| compound | space group | case | functional | remark | formation energy from the elements [eV atom⁻¹] |
|---|---|---|---|---|---|
| Pt2CoPdGe2Si2 | Pm | - | AM05 | doubtful: it includes the strain energy of another functional's geometry | -0.6 |
| monoclinic SnGe2S3 | C2/m, #12 | - | GGA-PBE | - | -0.3 |
| monoclinic Pb2Sb2Te5 | Cm, #8 | - | r²SCAN+rVV10 | doubtful: it includes the strain energy of another functional's geometry | -0.2 |
| trigonal VTaNbC3 | P3m1, #156 | - | r²SCAN | doubtful: it includes the strain energy of another functional's geometry | -0.6 |
| rhombohedral Pb2SiC2 | R3m, #160 | - | revPBE | doubtful: it includes the strain energy of another functional's geometry | 1.4 |
| cubic PbSn | Pm-3m, #221 | - | GGA-PBEsol | - | 0.0 |
| hexagonal AlB2N3 | P-6m2, #187 | - | PET-MAD-S 1.6 (machine-learned potential) | doubtful: it includes the strain energy of another functional's geometry | -0.6 |
| SnSc2Te4 | I-4m2 | - | PET-OMAD-S (machine-learned potential) | - | -0.8 |
| BaPbF4 | P4/nmm | - | PET-MAD-S 1.6+D3(BJ) (machine-learned potential) | - | -3.4 |
| InAlN2 | R3m | - | PET-MAD-S 1.6 (machine-learned potential) | - | -0.8 |
| tetragonal Mg5Se2Te3 | I-4m2, #119 | - | GGA-PBE | doubtful: it includes the strain energy of another functional's geometry | -1.0 |
| CSi11 | Cm | - | RPBE | doubtful: it includes the strain energy of another functional's geometry | 0.2 |
| monoclinic AsPN2I4 | Cm, #8 | - | PBE+D3(BJ) | - | -0.1 |
| orthorhombic NbAg | Pmma, #51 | - | PET-OMAD-S (machine-learned potential) | - | 0.3 |
| trigonal InAl5Sb6 | P31m, #157 | - | GGA-PBE | - | -0.2 |
| trigonal In4GaAlP6 | P3m1, #156 | - | DFT-LDA | doubtful: it includes the strain energy of another functional's geometry | -0.3 |
| trigonal MgGe2HfO5 | P3m1, #156 | - | MACE-MPA-0 (machine-learned potential) | doubtful: it includes the strain energy of another functional's geometry | -2.1 |
| hexagonal B2NP | P-6m2, #187 | - | r²SCAN | doubtful: it includes the strain energy of another functional's geometry | 0.1 |
| Pt4GeSi3 | Pm | - | AM05 | doubtful: it includes the strain energy of another functional's geometry | -0.7 |
| hexagonal NbAs | P-6m2, #187 | - | GGA-PBE | - | -0.7 |
| monoclinic GaAl2N3 | Cm, #8 | Cm order with 39% unlike pairs | PBE+D3 | doubtful: it includes the strain energy of another functional's geometry | -1.1 |
| tetragonal Ge2TiZrO6 | P4/mmm, #123 | - | SevenNet-l3i5 (machine-learned potential) | - | -1.9 |
| monoclinic MnRhB2P2 | Pm, #6 | - | r²SCAN | doubtful: it includes the strain energy of another functional's geometry | -0.1 |
| Ag3In3AuSb | Pmm2 | - | GGA-PBEsol | - | 0.0 |
| monoclinic Mg2ZnCl6 | C2/m, #12 | - | PBE+D3(BJ) | - | -1.7 |
| trigonal Zr6CN5 | P-3m1, #164 | - | LAK | doubtful: it includes the strain energy of another functional's geometry | -1.7 |
| tetragonal CdCu2O3 | I-4m2, #119 | - | GGA-PBE | - | -0.6 |
| cubic Mg4ReN4 | P-43m, #215 | - | PET-OMat-S (machine-learned potential) | - | -0.1 |
| tetragonal Fe3PtNi4 | P4/mmm, #123 | - | MACE-MPA-0 (machine-learned potential) | - | -0.1 |
| monoclinic HfCO4 | Cc, #9 | - | rSCAN | doubtful: it includes the strain energy of another functional's geometry | -2.4 |
| monoclinic Na2BaFe4F12 | Cm, #8 | - | PBE+U | - | -2.9 |
| orthorhombic Na2Pd3Se4 | Fddd, #70 | - | RPBE | - | -0.6 |